{"formula": "amorphous phase of In-Ga-Zn-O with 1:4:1 cation stoichiometry", "case": "O atom (bonded to 1 In, 1 Ga and 1 Zn; 2.82 Å from the defect) at an O vacancy (charge 0; the missing O was bonded to 3 Ga; nearest metals Ga at 1.4 Å, Ga at 1.7 Å, Ga at 2.4 Å, Ga at 3.5 Å and In at 3.6 Å)", "xc": "DFT-r2SCAN", "remark": "not checked against measurements; a learned potential made the glass; with the core hole its sign may differ", "initial-state O 1s binding-energy shift (relative to its element's mean in the defect-free film) [eV]": -0.22, "initial-state O 1s binding-energy shift (relative to the same atom without the defect) [eV]": 0.32}
{"formula": "amorphous phase of In-Ga-Zn-O with 3:2:1 cation stoichiometry", "case": "O atom (bonded to 2 In and 1 Ga; 3.08 Å from the defect) at interstitial H (charge +1; as a hydroxyl; nearest metals Ga at 2.4 Å, In at 2.5 Å, In at 2.8 Å, In at 2.9 Å and In at 3.0 Å)", "xc": "DFT-r2SCAN", "remark": "not checked against measurements; a learned potential made the glass; without the cell's charged background, about 0.2 eV higher per unit of positive charge; with the core hole its sign may differ", "initial-state O 1s binding-energy shift (relative to its element's mean in the defect-free film) [eV]": -0.19, "initial-state O 1s binding-energy shift (relative to the same atom without the defect) [eV]": 0.12}
{"formula": "amorphous gallium zinc oxide with an atomic Ga:Zn ratio of 2:1", "case": "O atom (bonded to 2 Ga and 1 Zn; 2.98 Å from the defect) at an O vacancy holding one H (charge +1; as H on metal; the missing O was bonded to 3 Ga; nearest metals Ga at 1.6 Å, Ga at 2.7 Å, Ga at 3.2 Å, Ga at 3.4 Å and Zn at 3.4 Å)", "xc": "DFT-r2SCAN", "remark": "not checked against measurements; a learned potential made the glass; without the cell's charged background, about 0.2 eV higher per unit of positive charge; with the core hole its sign may differ", "initial-state O 1s binding-energy shift (relative to its element's mean in the defect-free film) [eV]": 0.11, "initial-state O 1s binding-energy shift (relative to the same atom without the defect) [eV]": 0.13}
{"formula": "Ga₂O₃ in the amorphous state", "case": "O atom (bonded to 3 Ga; 2.77 Å from the defect) at interstitial H (charge -1; as a hydroxyl; nearest metals Ga at 2.4 Å, Ga at 2.6 Å, Ga at 3.0 Å, Ga at 3.4 Å and Ga at 3.4 Å)", "xc": "DFT-r2SCAN", "remark": "not checked against measurements; a learned potential made the glass; metals trap two of the electrons; includes a lasting rearrangement of the glass; without the cell's charged background, about 0.2 eV higher per unit of positive charge; with the core hole its sign may differ", "initial-state O 1s binding-energy shift (relative to its element's mean in the defect-free film) [eV]": -0.09, "initial-state O 1s binding-energy shift (relative to the same atom without the defect) [eV]": 0.14}